First-principles data

AuCuHf<sub>2</sub>Si<sub>4</sub> (space group P-4m2), +1.6% biaxial strain in the (110) plane; PBEsol; strain normal to the (110) plane: -0.827 %
MgZn3O4 (space group Pm); PBEsol; hole mass (harmonic mean over directions): 0.623 m_e
tetragonal lead titanium oxide (space group P4mm), +2% biaxial strain in the (110) plane; PBEsol; lowest optical phonon at the zone centre (negative if imaginary): 84.77 cm⁻¹; mean electronic relative permittivity: 6.954; long-wavelength refractive index (mean over directions): 2.637 [lab value: unstrained PbTiO3 (P4mm): electronic permittivity 6.25, refractive index 2.668 (ceramic, at 633 nm)]
Ag<sub>5</sub>Au<sub>3</sub> (space group Pm); SevenNet-l3i5 (machine-learned potential); bulk modulus: 110 GPa